Computed values

transition-state theory on optB88-vdW//r2SCAN+rVV10 (no better than guessing on published processes) gives the initial uptake of bis(ethylcyclopentadienyl)ruthenium after the inhibitor chlorotrimethylsilane (100 Pa; a layer with a one-molecule gap in each cell wherever it stays) on bare TiN(100) compared with a-Si$_{3}$N$_{4}$ terminated by 4.3 NH$_{2}$ and 4.3 NH groups per nm² (at 10 Pa precursor) (remark: r2SCAN+rVV10 missed its lab check on sticking probabilities; first steps on ideal surfaces, not a film's selectivity; one patch of a glass that a learned potential made; the slab has a lower form; this approach missed its lab check on selectivity) a decades of uptake selectivity, TiN(100) over Si$_{3}$N$_{4}$, at 150 °C of 20.4.